formula & space group & case & functional & remark & result \\
\hline
Ba2AlTe4 & P21/m, #11 & neutral Te vacancy (V_{Te}) (site 2 of 3), 28-atom supercell & PBEsol & doubtful: the cells may differ in a second way, such as a distortion that only some of them made, so their differences needn't come from the stated change & density of states within about 0.4 eV of the Fermi level 0.046 states/eV per atom \\
Y2Cr2C3 & C2/m & - & PBEsol & - & density of states within about 0.2 eV of the Fermi level 0.649 states/eV per atom \\